Calculated properties

At the HSEsol level, tetragonal GaAlSb2 (P-4m2, tetragonal) shows a volume of 28.4 Å3/atom.
According to r2SCAN, SrSn3S4 (Pm) has a volume of 25.6 Å3/atom.